First-principles data

Task: estimate the r2SCAN meta-GGA result for Mg5Au2Cd4 (space group C2/m).
Answer: modulus of elasticity in shear 21 GPa and Young's modulus E 56 GPa

Q: What does r2SCAN meta-GGA give for Y3Ir7B2 (space group R-3m)?
A: The modulus of elasticity in shear is 85 GPa and the Young's modulus E is 226 GPa.

Q: What does r2SCAN meta-GGA give for Ni3RhSi2 (space group Pmc21)?
A: The modulus of elasticity in shear is 79 GPa and the Young's modulus E is 212 GPa.

Q: What does r2SCAN meta-GGA give for HfZr2Ni4Sb4 (space group I-42m)?
A: The modulus of elasticity in shear is 70 GPa and the Young's modulus E is 175 GPa.